Computed values

Q: What does WC give for ZnBeS₂ (P4̄m2, tetragonal) (remark: doubtful: it includes the strain energy of another functional's geometry)?
A: The mixing energy relative to ZnS and BeS in the F4̄3m structure is 29.49 meV atom⁻¹.